First-principles data

crystal & symmetry & case & functional & remark & result \\
\hline
Ta3CSe3 & R-3 & - & rVV10 & - & density of states within about 0.4 eV of the Fermi energy 0.435 states/eV per atom; modulus of rigidity (Hill average) 31.95 GPa; Young's modulus E in the Hill approximation 82.10 GPa; elastic stiffness coefficient c$_{11}$ 183.0 GPa; elastic stiffness coefficient c$_{12}$ 51.62 GPa; elastic stiffness coefficient c$_{13}$ 25.12 GPa \\
La2NbO5 & I4/m & As substituting for O (next to 4 La), 1 in 20 & GGA-PBEsol & - & ⟨d⟩ from the doped site to its 4 NNs 2.763 Å; volumetric strain based on volume per atom 3.751 % \\
cotunnite-type MnF$_2$(010) surface & Pnma & film thickness 10.5 Å & GGA-PBEsol & not the ground state; doubtful: the cells may differ in a second way, such as a distortion that only some of them made, so their differences needn't come from the stated change & surface energy 0.23 J/m² \\
Ta$_2$FeO$_6$(010) surface & C2/m & film thickness 3.8 Å & r²SCAN+rVV10 & - & largest local spin magnetic moment μ$_{spin}$ 3.410 μB \\
Al$_3$As$_2$Sb & Pm & - & HSE & - & calculated largest gap near E$_F$ 1.544 eV; calculated E$_{gap}$ (HOMO-LUMO) 1.544 eV \\
Zr$_2$Y$_2$O$_7$(010) surface & C2/m & film thickness 14.1 Å & HSE & - & ⟨d$_{NN}$⟩ 2.013 Å; distance between the top and bottom atomic planes of the slab 12.98 Å; minimum interatomic distance 1.926 Å \\
Bi2Sn3As6 & Cm & In substituting for Sn (site 1 of 3), 1 in 9 & GGA-PBEsol & - & substitutional energy 0.03 eV \\
InCuAgAu$_2$ & R3m & - & optPBE-vdW & - & density of states within about 0.2 eV of the Fermi energy 0.302 states/eV per atom \\